Computed values

crystal  space group  system  theory  mean outward relaxation of the nearest neighbours around the defect [angstrom]  maximum change in position of a host atom [angstrom]
Zn3S2Se  P3m1  neutral Se vacancy (site 1 of 2), 36-atom cell  r2SCAN  -0.325  0.532
tetragonal TaHf2C3  I4/mmm  V(Hf)^{×}, 30-site supercell  PBE  0.071  0.118
hexagonal Ga3InN4  P63mc  V(In)^{×}, 32-site supercell  PBE  0.145  0.194
tetragonal ZrHf3O8  P-42m  V(O)^{×} (10-fold site), 24-site supercell  PBEsol  -0.042  0.103
orthorhombic CuNbZrLi  Pmm2  Zr(Li)^{×} (next to 2 Cu, 2 Li, 6 Nb and 1 Zr), 32-site supercell  PBE  0.099  0.268
orthorhombic Pt2GeSi  Pmma  V(Si)^{×}, 32-site supercell  PBEsol  0.084  0.151
Hf4TaC5  I4/m  neutral C vacancy (next to 5 Hf and 1 Ta), 30-atom cell  r2SCAN  0.087  0.126
trigonal AlGa3P3As  P3m1  V(Al)^{×}, 32-site supercell  r2SCAN  -0.009  0.159